Simulation summary

* Ge(111), each top Ge atom capped by one H, after adsorption of 3.2 H nm⁻², lateral cell area of 1.25 nm²: r2SCAN+rVV10 (remark: a rebuilt layer, which a real surface needn't reach; from a provisional projection) mean H-Ge ICOHP (added H bonded to 1 Ge) -6.12 eV, mean H-Ge bond order ICOBI (added H bonded to 1 Ge) 0.92